Calculated properties

rock-salt GeC (001), film thickness 10.8 Å
functional: DFT (r2SCAN)
mean distance to the closest neighbouring atom: 2.138 Å
distance between the top and bottom atomic planes of the slab: 8.593 Å
min. internuclear distance: 2.126 Å

CdZn$_{2}$Se$_{3}$ (P3m1, no. 156)
functional: HSE06@PBE
calculated bandgap: 1.89 eV